Compound & System & Theory & Remark & Result \\
\hline
C at a subsurface interstitial site of the Al/Rh-terminated RhAl(110) surface & C areal density 1.3 nm⁻², energetically preferred site between 2.15 and 4.3 Å deep & rev-vdW-DF2 & this method missed its lab check on pure metals & absorption energy (C taken from gaseous CH4 minus 2 H2, negative if exothermic) 4.72 eV; energy relative to C on the surface 1.72 eV \\
nitrogen interstitial in the subsurface region of Al(111) & areal nitrogen concentration 2.0 nm⁻², lowest-energy configuration with the atom in the first 2.15 Å below the surface & RPBE on rescaled rev-vdW-DF2 geometries & the same calculation in rev-vdW-DF2 missed its lab check on pure metals & absorption energy (N taken from gaseous NH3 minus 3/2 H2, negative if exothermic) 0.30 eV; energy relative to N on the surface 0.20 eV \\
B at a subsurface interstitial site of the Al/Ni-terminated NiAl(110) surface & areal boron concentration 1.4 nm⁻², lowest-energy configuration with the atom in the first 2.15 Å below the surface & r²SCAN+rVV10 on rescaled rev-vdW-DF2 geometries & the same calculation in rev-vdW-DF2 missed its lab check on pure metals & absorption energy (B taken from gaseous BH3 minus 3/2 H2, negative if exothermic) 0.53 eV; energy relative to B on the surface 0.84 eV \\
Cl at a subsurface interstitial site of the Ni/Si-terminated NiSi(111) surface & axes b < a < c, 1.3 Cl atoms/nm², most stable site 2.15 to 4.3 Å deep & r²SCAN+rVV10 on rescaled rev-vdW-DF2 geometries & the same calculation in rev-vdW-DF2 missed its lab check on pure metals; a whole plane shifted sideways, so it may depend on the slab's size; metastable, as a structure with a displaced host atom lies over 1 eV lower & absorption energy (Cl taken from gaseous HCl minus ½ H2, negative if exothermic) 5.68 eV; energy relative to Cl on the surface 7.40 eV \\
oxygen interstitial in the subsurface region of Pt(111) & O areal density 2.1 nm⁻², energetically preferred site between 2.15 and 4.3 Å deep & BEEF-vdW on rescaled rev-vdW-DF2 geometries & the same calculation in rev-vdW-DF2 missed its lab check on pure metals & absorption energy (O taken from gaseous H2O minus H2, negative if exothermic) 3.75 eV; energy relative to O on the surface 2.49 eV \\
N at a subsurface interstitial site of Si-terminated C54-TiSi2(111) & axes a < b < c, 1.5 N atoms/nm², most stable site 2.15 to 4.3 Å deep & rev-vdW-DF2 & this method missed its lab check on pure metals; the clean surface is partly reconstructed & absorption energy (N taken from gaseous NH3 minus 3/2 H2, negative if exothermic) 1.09 eV; energy relative to N on the surface 1.56 eV \\
oxygen interstitial in the subsurface region of Pd(100) & areal oxygen concentration 1.6 nm⁻², lowest-energy configuration with the atom in the first 2.15 Å below the surface & rev-vdW-DF2 & this method missed its lab check on pure metals & absorption energy (O taken from gaseous H2O minus H2, negative if exothermic) 2.22 eV; energy relative to O on the surface 1.29 eV \\
hydrogen interstitial in the subsurface region of Rh(100) & H areal density 1.7 nm⁻², energetically preferred site between 2.15 and 4.3 Å deep & rev-vdW-DF2 & this method missed its lab check on pure metals & absorption energy (H taken from gaseous ½ H2, negative if exothermic) 0.29 eV; energy relative to H on the surface 0.82 eV \\
subsurface interstitial H under the Cu(111) surface & 2.0 H atoms/nm², most stable site up to 2.15 Å deep & r²SCAN+rVV10 on rescaled rev-vdW-DF2 geometries & the same calculation in rev-vdW-DF2 missed its lab check on pure metals & absorption energy (H taken from gaseous ½ H2, negative if exothermic) 0.43 eV; energy relative to H on the surface 0.78 eV \\
subsurface interstitial H under the Ru(0001) surface & 1.7 H atoms/nm², most stable site up to 2.15 Å deep & r²SCAN+rVV10 on rescaled rev-vdW-DF2 geometries & the same calculation in rev-vdW-DF2 missed its lab check on pure metals & absorption energy (H taken from gaseous ½ H2, negative if exothermic) 0.41 eV; energy relative to H on the surface 1.10 eV \\
subsurface interstitial H under the Ru/Si-terminated CsCl-type RuSi(110) surface & H areal density 1.4 nm⁻², energetically preferred site between 2.15 and 4.3 Å deep & r²SCAN+rVV10 on rescaled rev-vdW-DF2 geometries & the same calculation in rev-vdW-DF2 missed its lab check on pure metals & absorption energy (H taken from gaseous ½ H2, negative if exothermic) 1.54 eV; energy relative to H on the surface 1.82 eV \\
H absorbed interstitially just under the Si-terminated Mo3Si(110) surface & H areal density 1.5 nm⁻², energetically preferred site between 2.15 and 4.3 Å deep & rev-vdW-DF2 & this method missed its lab check on pure metals & absorption energy (H taken from gaseous ½ H2, negative if exothermic) 0.92 eV; energy relative to H on the surface 1.02 eV \\
H absorbed interstitially just under the Si-terminated NiSi2(111) surface & areal hydrogen concentration 2.0 nm⁻², lowest-energy configuration with the atom in the first 2.58 Å below the surface & BEEF-vdW on rescaled rev-vdW-DF2 geometries & the same calculation in rev-vdW-DF2 missed its lab check on pure metals & absorption energy (H taken from gaseous ½ H2, negative if exothermic) 1.20 eV; energy relative to H on the surface 1.46 eV \\
atomic chlorine incorporated interstitially in tetragonal MoSi2 just below its Si-terminated (112) facet & Cl areal density 1.2 nm⁻², energetically preferred site between 2.15 and 4.3 Å deep & r²SCAN+rVV10 on rescaled rev-vdW-DF2 geometries & the same calculation in rev-vdW-DF2 missed its lab check on pure metals; metastable, as a structure with a displaced host atom lies over 1 eV lower & absorption energy (Cl taken from gaseous HCl minus ½ H2, negative if exothermic) 8.23 eV; energy relative to Cl on the surface 9.83 eV \\
boron interstitial in the subsurface region of Mo(110) & areal boron concentration 1.8 nm⁻², lowest-energy configuration with the atom in the first 2.15 Å below the surface & BEEF-vdW on rescaled rev-vdW-DF2 geometries & the same calculation in rev-vdW-DF2 missed its lab check on pure metals & absorption energy (B taken from gaseous BH3 minus 3/2 H2, negative if exothermic) -0.21 eV; energy relative to B on the surface 0.55 eV \\
Si absorbed interstitially just under the Al-terminated Al3Ta(110) surface & Si areal density 1.4 nm⁻², energetically preferred site between 2.15 and 5 Å deep & rev-vdW-DF2 & this method missed its lab check on pure metals; metastable, as a structure with a displaced host atom lies over 1 eV lower & absorption energy (Si taken from solid Si, negative if exothermic) 3.24 eV \\
carbon interstitial in the subsurface region of Ta(110) & C areal density 1.6 nm⁻², energetically preferred site between 2.15 and 4.3 Å deep & r²SCAN+rVV10 on rescaled rev-vdW-DF2 geometries & the same calculation in rev-vdW-DF2 missed its lab check on pure metals & absorption energy (C taken from gaseous CH4 minus 2 H2, negative if exothermic) 0.02 eV; energy relative to C on the surface 0.05 eV \\
B absorbed interstitially just under the Al-terminated RuAl(100) surface & areal boron concentration 1.4 nm⁻², lowest-energy configuration with the atom in the first 2.15 Å below the surface & rev-vdW-DF2 & this method missed its lab check on pure metals; metastable, as a structure with a displaced host atom lies lower & absorption energy (B taken from gaseous BH3 minus 3/2 H2, negative if exothermic) 0.33 eV; energy relative to B on the surface -0.26 eV \\
subsurface interstitial H under the Si-terminated MnP-type RhSi(011) surface & axes b < a < c, 1.3 H atoms/nm², most stable site up to 2.15 Å deep & rev-vdW-DF2 & this method missed its lab check on pure metals & absorption energy (H taken from gaseous ½ H2, negative if exothermic) 0.56 eV; energy relative to H on the surface 0.85 eV \\
carbon interstitial in the subsurface region of Nb(110) & C areal density 1.6 nm⁻², energetically preferred site between 2.15 and 4.3 Å deep & RPBE on rescaled rev-vdW-DF2 geometries & the same calculation in rev-vdW-DF2 missed its lab check on pure metals & absorption energy (C taken from gaseous CH4 minus 2 H2, negative if exothermic) 0.57 eV; energy relative to C on the surface -0.03 eV \\
subsurface interstitial B under the Al/Sc-terminated Al3Sc(111) surface & 1.1 B atoms/nm², most stable site 2.15 to 4.3 Å deep & RPBE on rescaled rev-vdW-DF2 geometries & the same calculation in rev-vdW-DF2 missed its lab check on pure metals; a host atom moved far off its site & absorption energy (B taken from gaseous BH3 minus 3/2 H2, negative if exothermic) 0.33 eV; energy relative to B on the surface 0.49 eV \\
C at a subsurface interstitial site of the Al/Co-terminated CoAl(110) surface & C areal density 1.5 nm⁻², energetically preferred site between 2.15 and 4.3 Å deep & BEEF-vdW on rescaled rev-vdW-DF2 geometries & the same calculation in rev-vdW-DF2 missed its lab check on pure metals; a whole plane shifted sideways, so it may depend on the slab's size & absorption energy (C taken from gaseous CH4 minus 2 H2, negative if exothermic) 4.09 eV; energy relative to C on the surface 2.27 eV \\
B absorbed interstitially just under the Si-terminated CoSi2(111) surface & B areal density 2.0 nm⁻², energetically preferred site between 2.58 and 5.16 Å deep & rev-vdW-DF2 & this method missed its lab check on pure metals; the thin clean slab is slightly more stable with its upper planes slid & absorption energy (B taken from gaseous BH3 minus 3/2 H2, negative if exothermic) 0.97 eV; energy relative to B on the surface 1.02 eV \\
atomic oxygen incorporated interstitially in tetragonal WSi2 just below its Si-terminated (112) facet & areal oxygen concentration 1.2 nm⁻², lowest-energy configuration with the atom in the first 2.15 Å below the surface & BEEF-vdW on rescaled rev-vdW-DF2 geometries & the same calculation in rev-vdW-DF2 missed its lab check on pure metals; a host atom moved far off its site & absorption energy (O taken from gaseous H2O minus H2, negative if exothermic) 1.91 eV; energy relative to O on the surface 2.86 eV \\